DFT results

monoclinic HfO<sub>2</sub> (space group P2<sub>1</sub>/c), H<sub>i</sub>-O<sub>i</sub> pair, lowest-energy structure taken separately for each charge by DD-r²SCAN (remark: the pair may not be bound; not checked against measurements) -> charge-state transition level (2+/+) referenced to the VBM 0.91 eV, d(E<sub>T</sub> − E<sub>V</sub>)/dp, +2/+1 level -35 meV/GPa, pressure dependence of the (+2/+1) level depth below E<sub>C</sub>, d(E<sub>C</sub> − E<sub>T</sub>)/dP 43 meV/GPa
monoclinic ZrO<sub>2</sub> (space group P2<sub>1</sub>/c), point defect S<sub>O</sub>, at the O site with 3 Zr neighbors (average distance 2.09 Å), spin moment 0 μB in the +4 charge state and 1 μB in the +3 charge state by HISS (remark: it has rearranged away from the named sites; one charge is never the lowest (negative U); this method missed its lab check) -> charge-state transition level (4+/3+) referenced to the VBM 2.98 eV, charge-state transition level (4+/3+) under the CBM 3.15 eV
Cu2 O1 (space group Pn-3m), point defect Co<sub>Cu</sub> by r²SCAN with HSE06 band edges (remark: spin-orbit coupling matters here, and is left out; less sure for a partly filled d or f shell; this method missed its lab check) -> charge-state transition level (+/0) referenced to the VBM 0.79 eV, charge-state transition level (+/0) under the CBM 1.24 eV
beta-Si<sub>3</sub>N<sub>4</sub>, point defect Rh<sub>i</sub>, total magnetic moment 1 μB for q = +2 and 2 μB for q = +1 by HISS (remark: this method missed its lab check) -> charge-state transition level (2+/+) referenced to the VBM 0.84 eV, charge-state transition level (2+/+) under the CBM 5.79 eV
free-standing InSe monolayer with I at the Se site by r²SCAN+rVV10 (remark: a shallow level, mostly set by the cell's size; depends on the cell's size; such values missed their lab check) -> charge-state transition level (+/0) referenced to the VBM 1.71 eV, charge-state transition level (+/0) under the CBM 0.36 eV, defect level ε(+1/0) with respect to the vacuum level -4.56 eV
cubic diamond (C), N<sub>C</sub>-V<sub>C</sub> pair, lowest-energy structure taken separately for each charge by r2SCAN -> charge-state transition level (0/−) referenced to the VBM 2.14 eV, d(E<sub>T</sub> − E<sub>V</sub>)/dp, 0/-1 level -1 meV/GPa, pressure dependence of the (0/-1) level depth below E<sub>C</sub>, d(E<sub>C</sub> − E<sub>T</sub>)/dP 6 meV/GPa
diamond cubic Si, B<sub>Si</sub>-Cr<sub>i</sub> pair, lowest-energy structure taken separately for each charge by DD-r²SCAN -> charge-state transition level (+/0) referenced to the VBM 0.07 eV, d(E<sub>T</sub> − E<sub>V</sub>)/dp, +1/0 level -2 meV/GPa, pressure dependence of the (+1/0) level depth below E<sub>C</sub>, d(E<sub>C</sub> − E<sub>T</sub>)/dP -15 meV/GPa
wurtzite GaN (space group P63mc), vacancy of N next to interstitial H, net spin 1 μB at charge +1 and 0 μB at charge 0 by HISS (remark: one charge is never the lowest (negative U); this method missed its lab check) -> charge-state transition level (+/0) referenced to the VBM 2.53 eV, charge-state transition level (+/0) under the CBM 1.52 eV
rhombohedral MoS<sub>2</sub>, point defect As<sub>Mo</sub> by DD-RSH-CAM (remark: a charge may not be stable; this method missed its lab check) -> charge-state transition level (−/2−) referenced to the VBM 1.33 eV, charge-state transition level (−/2−) under the CBM 0.05 eV
4H-SiC (space group P6<sub>3</sub>mc), point defect Re<sub>Si</sub>, Wyckoff 2b site, 4-fold coordinated by C, mean neighbour distance 1.89 Å by DD-RSH-CAM (remark: spin-orbit coupling matters here, and is left out; less sure for a partly filled d or f shell) -> charge-state transition level (+/0) referenced to the VBM 2.08 eV, charge-state transition level (+/0) under the CBM 1.26 eV, charge-state transition level (0/−) referenced to the VBM 2.73 eV, charge-state transition level (0/−) under the CBM 0.61 eV
cubic SrTiO3 (space group Pm-3m), Hf on Sr's site by DD-RSH-CAM (remark: spin-orbit coupling matters here, and is left out; less sure for a partly filled d or f shell) -> charge-state transition level (2+/+) referenced to the VBM 3.87 eV, charge-state transition level (2+/+) under the CBM 0.39 eV
normal spinel MgAl<sub>2</sub>O<sub>4</sub>, point defect Hf<sub>Mg</sub> by HSE06 (remark: spin-orbit coupling matters here, and is left out; less sure for a partly filled d or f shell; the host's gap may be too narrow) -> charge-state transition level (2+/+) referenced to the VBM 5.84 eV, charge-state transition level (2+/+) under the CBM 1.34 eV, charge-state transition level (+/0) referenced to the VBM 6.72 eV, charge-state transition level (+/0) under the CBM 0.47 eV
W-substitutional Ir in freestanding ML 2H-WSe<sub>2</sub> by HSE06 (remark: such values missed their lab check) -> charge-state transition level (0/−) referenced to the VBM 1.43 eV, charge-state transition level (0/−) under the CBM 0.65 eV, defect level ε(0/-1) with respect to the vacuum level -4.05 eV, charge-state transition level (−/2−) referenced to the VBM 2.43 eV, charge-state transition level (−/2−) under the CBM -0.36 eV, defect level ε(-1/-2) with respect to the vacuum level -3.04 eV
C on S's site in free-standing monolayer GeS (puckered) by dielectric-dependent range-separated hybrid r²SCAN (remark: the defect holds the carrier little better than the perfect sheet does; such values missed their lab check) -> charge-state transition level (−/2−) referenced to the VBM 3.07 eV, charge-state transition level (−/2−) under the CBM 0.39 eV, defect level ε(-1/-2) with respect to the vacuum level -3.07 eV
Sn vacancy in freestanding monolayer SnO by r²SCAN+rVV10 + SOC (remark: the same atoms are lower as another defect; an unsure charge correction; such values missed their lab check) -> charge-state transition level (2+/+) referenced to the VBM -0.64 eV, charge-state transition level (2+/+) under the CBM 4.05 eV, defect level ε(+2/+1) with respect to the vacuum level -6.50 eV
ordered Hf<sub>0.5</sub>Zr<sub>0.5</sub>O<sub>2</sub> (space group Pc), point defect Pt<sub>Hf</sub>, total magnetic moment 1 μB for q = -3 and 0 μB for q = -4 by HSE06 (remark: it has rearranged away from the named sites; one charge is never the lowest (negative U)) -> charge-state transition level (3−/4−) referenced to the VBM 3.74 eV, charge-state transition level (3−/4−) under the CBM 1.88 eV
α-Al<sub>2</sub>O<sub>3</sub>, C<sub>O</sub>-V<sub>O</sub> pair, lowest-energy structure taken separately for each charge by r2SCAN (remark: its two charges lie on unlike sites or axes; not checked against measurements) -> charge-state transition level (+/0) referenced to the VBM 3.29 eV, d(E<sub>T</sub> − E<sub>V</sub>)/dp, +1/0 level 2 meV/GPa, pressure dependence of the (+1/0) level depth below E<sub>C</sub>, d(E<sub>C</sub> − E<sub>T</sub>)/dP 47 meV/GPa
anosovite-type Ta<sub>3</sub>N<sub>5</sub>, point defect W<sub>Ta</sub>, 8f site, 6-fold N coordination, ⟨d⟩ = 2.09 Å by G0W0@r²SCAN + r²SCAN relaxation energies (remark: spin-orbit coupling matters here, and is left out; less sure for a partly filled d or f shell; not converged with the cell's size; not checked against measurements) -> charge-state transition level (+/0) referenced to the VBM 2.04 eV
ScAl7N8 (space group Cm), interstitial Cr, an ordered alloy by r²SCAN with HSE06 band edges (remark: a lower state may be missing; less sure for a partly filled d or f shell; a charge may not be stable; an unsure finite-size correction; the carriers may be the host's own; the host's gap may be too narrow) -> charge-state transition level (4+/3+) referenced to the VBM 0.09 eV, charge-state transition level (4+/3+) under the CBM 5.25 eV
α-GeSe, point defect B<sub>Ge</sub> by HSE06 (remark: not checked against measurements) -> charge-state transition level (+/−) referenced to the VBM 0.94 eV, charge-state transition level (+/−) under the CBM 0.42 eV
alpha-quartz SiO<sub>2</sub>, point defect P<sub>O</sub>, net magnetization 1 μB (q = +4), 0 μB (q = +3), metastable geometry for q = +3 by HSE06 (remark: it has rearranged away from the named sites; one charge is never the lowest (negative U); a lower electronic state was found; an unsure charge correction) -> charge-state transition level (4+/3+) referenced to the VBM 3.24 eV, charge-state transition level (4+/3+) under the CBM 4.59 eV
Ga1 In1 O4 Zn1 (space group R3m), point defect Si<sub>Ga</sub> by HSE06 + a hydrogenic model with r²SCAN's band mass (remark: the host's gap may be too narrow; this method missed its lab check) -> charge-state transition level (+/0) referenced to the VBM 3.01 eV, charge-state transition level (+/0) under the CBM 0.03 eV
zinc-blende GaAs (space group F-43m), interstitial B by G0W0@r²SCAN + r²SCAN relaxation energies (remark: a lower state may be missing; spin-orbit coupling matters here, and is left out; a charge may not be stable; not converged with the cell's size; not checked against measurements) -> charge-state transition level (+/0) referenced to the VBM 1.08 eV, charge-state transition level (0/−) referenced to the VBM 1.06 eV
free-standing hexagonal BN monolayer with one N atom replaced by O by rev-vdW-DF2 (remark: such values missed their lab check) -> charge-state transition level (+/0) referenced to the VBM 3.11 eV, defect level ε(+1/0) with respect to the vacuum level -2.86 eV
β-Ga<sub>2</sub>O<sub>3</sub> (space group C2/m), point defect V<sub>O</sub>, O site in a shell of 3 Ga, mean radius 1.91 Å, charge states +2 and +1 with net moments of 0 μB and 1 μB respectively, the +2 state being metastable by DD-r²SCAN (remark: one charge is never the lowest (negative U)) -> charge-state transition level (2+/+) referenced to the VBM 3.83 eV, charge-state transition level (2+/+) under the CBM 1.71 eV
4% biaxially tensile-strained free-standing ML 2H-WS<sub>2</sub> containing one N_S defect by r²SCAN+rVV10 (remark: such values missed their lab check) -> charge-state transition level (+/0) referenced to the VBM -0.16 eV, charge-state transition level (+/0) under the CBM 1.18 eV, defect level ε(+1/0) with respect to the vacuum level -5.85 eV, charge-state transition level (0/−) referenced to the VBM 0.68 eV, charge-state transition level (0/−) under the CBM 0.34 eV, defect level ε(0/-1) with respect to the vacuum level -5.01 eV
interstitial O in amorphous In-Ga oxide (In:Ga = 1:2), at a site where it rests at charge 0 as a peroxide ion, with O bonded to Ga at 1.90 Å, Ga at 2.05 Å, and O bonded to Ga at 1.97 Å, Ga at 2.01 Å by HSE06 (remark: a learned potential made the glass; not checked against measurements, and a related check on crystals missed; one site in one model; includes a lasting rearrangement of the glass) -> charge-state transition level (0/2−) referenced to the VBM 1.69 eV